Computed values

Calculations on orthorhombic Sc$_{5}$CoGa$_{2}$ (#55) with r2SCAN meta-GGA yield a Ga 4p electron count per atom (filled states) of 2.8 and an occupied Ga 4p band centre relative to E$_{F}$ of -1.93 eV.
With r2SCAN meta-GGA, we obtain for hexagonal DyIrIn (#189) a spectral width of the indefinite-permittivity range of 0.00 eV and an avg. Im ε$_{inter}$ for λ from 800 to 2500 nm of 44.
Calculations on monoclinic KTl$_{2}$SnBr$_{6}$ (#14) with r2SCAN+rVV10 yield a nearest-neighbour Sn–Br distance of 2.77 Å, a nearest-neighbour K–Br distance of 3.17 Å and a nearest-neighbour Tl–Br distance of 3.23 Å.
Calculations on monoclinic Co$_{2}$(TeO$_{3}$)Cl$_{2}$ (#11) with r2SCAN+U+rVV10 yield an elastic tensor component C$_{44}$ of 9.8 GPa, an elastic tensor component C$_{55}$ of 33.7 GPa, an elastic tensor component C$_{66}$ of 30.2 GPa, an elastic tensor component C$_{15}$ of 2.2 GPa, an elastic tensor component C$_{25}$ of -3.8 GPa and an elastic tensor component C$_{35}$ of 7.8 GPa.
Calculations on NiTeSe2 (R-3m) with r2SCAN meta-GGA yield a nearest-neighbour Ni–Se distance of 2.43 Å and a nearest-neighbour Te–Se distance of 2.78 Å.
With r2SCAN meta-GGA, we obtain for Ti4InC2Se (P-6m2) a real part of the dielectric function at 633 nm of 4.1 and an absorptive part ε$_{2}$ of the complex permittivity for 633 nm light of 19.
With r2SCAN meta-GGA, we obtain for NaCaGeO3(OH) (P21) an effective mass of electrons in the [101] direction of 0.44 m_0 and a m$_{e}$* perpendicular to that axis of 0.46 m_0.
With r2SCAN shifted to the HSE06 gap, we obtain for orthorhombic K$_{4}$TlF$_{5}$ (#71) an absorption threshold for vertical transitions at α = 1 μm⁻¹ of 4.60 eV, a theoretical offset of the absorption onset above the band gap of 0.00 eV, an absorption threshold for vertical transitions at α = 10 μm⁻¹ of 5.39 eV, an absorption coefficient at 589 nm from direct transitions of 0.00 per μm and an ideal solar cell efficiency for a 0.5 μm thick absorber with direct absorption only of 0.0 %.